Simulation summary

| Formula | Space group | Case | Functional | Remark | Result |
|---|---|---|---|---|---|
| AlH(CH3)2 adsorbed on Al-terminated θ-CuAl2(001) precovered with 2.2 Me-amd per nm² | - | 1.83 nm² cell, Me-amd: N,N'-dimethylacetamidinate | optB88-vdW//rev-vdW-DF2 | the same calculation in rev-vdW-DF2 missed its lab check on clean surfaces; the layer has a lower arrangement that the search missed | E$_{ad}$ (negative = bound) -2.15 eV |
| heavily titanium-doped ZnO (P63mc, 6.25% of the zinc replaced, 2.6×10²¹ dopant atoms/cm³) | - | periodic array of neutral dopants, undoped r2SCAN lattice, site symmetry m, no SOC | HSE06 on r²SCAN geometries | this method missed its lab check; another form is close in energy, and other methods may prefer it | ΔE$_{BM}$ (pristine host, rigid-band model, equal electron density) 1.999 eV; electron effective mass from the plasma frequency (undoped host, rigid bands, same n) 0.550 m0; unscreened plasma energy of the undoped host in the rigid-band approximation at the same electron concentration 2.57 eV |
| interstitial C at the coincidence interface of Al3Sc(111) with N-terminated WC-type TaN(0001) | - | one solute atom per 0.87 nm², matched at 1:4 surface cells, rotated by 0°, TaN strained by -1.6% and -1.6% | DFT (PBEsol) | the same calculation in r2SCAN missed its lab check; an idealized interface, with no sites tried inside the TaN; the conductor would break within itself first; the fracture surfaces are metastable | change in ideal work of separation per segregant atom, Rice-Wang thermodynamic model, segregant on the TaN fracture surface (negative if embrittling) -0.27 eV |
| bare Cu(100) | - | C atom (bonded to H, O and 2 C) of intact adsorbed iPrOH, coverage 0.99 per nm² | RPBE ΔSCF on r²SCAN+rVV10 geometries | not checked against measurements | core-level C 1s binding-energy shift (relative to C bonded to H, O and 2 C in gaseous iPrOH, after adding the adsorbate-free surface's work function) -0.99 eV |
| gas-phase reaction WO(NH$_2$)Cl$_3$ + NH$_3$ → WO(NH$_2$)$_2$Cl$_2$ + HCl | - | - | ωB97X-D3(BJ) | - | length of the reacting W–Cl bond in the first reactant 2.32 Å; Mayer bond order in reactant 1 of the W–Cl bond involved in the reaction 1.05; Hirshfeld charge q_W in reactant 1 0.71 e; reacting H-N bond distance in reactant 2 1.01 Å; H–N Mayer bond order in the second reactant (reacting bond) 1.00 |
| (10$\bar{1}$0) surface of GaN, capped with one OH per top-layer Ga and one H per top-layer N, in which 2.0 OH per nm² have been replaced by Br | - | reaction OH(surface) + HBr(g) → Br(surface) + H2O(g), lateral cell area of 0.99 nm² | r²SCAN+rVV10 | not checked against measurements | average reaction energy from zero to this coverage -0.66 eV; average reaction energy from 1.0 per nm² to this coverage -0.63 eV |
| monoclinic hafnium dioxide | P2$_1$/c | sulfur–tungsten defect pair (S$_{O}$–W$_{Hf}$), charge-state-specific ground-state geometry | HSE06 hybrid DFT | the supercell may bias an open shell's anisotropy; its two charges lie on unlike sites or axes; not checked against measurements | defect level E(+1/0) − E$_v$, hydrostatic strain with ΔV/V₀ = -1.5% 3.116 eV; defect level E(+1/0) − E$_v$, hydrostatic strain with ΔV/V₀ = +1.5% 3.433 eV; (+1/0) charge transition level above the VBM at -2% biaxial strain in the (001) plane 3.641 eV; (+1/0) charge transition level above the VBM at +2% biaxial strain in the (001) plane 3.060 eV; (+1/0) charge transition level above the VBM at -1% strain under uniaxial stress along [100] 3.298 eV; (+1/0) charge transition level above the VBM at +1% strain under uniaxial stress along [100] 3.250 eV |
| single Pd_Sc defect 2.6 Å beneath the Sc-terminated ScSi(010) surface | - | setting with b > a > c | r²SCAN+rVV10 on rescaled rev-vdW-DF2 geometries | the same calculation in rev-vdW-DF2 missed its lab check on pure metals | energy to replace one scandium atom with palladium using the elemental solids as reservoirs 1.70 eV; E$_{seg}$ (vs. equivalent site 4.8 Å deep, negative when this site is preferred) -0.01 eV |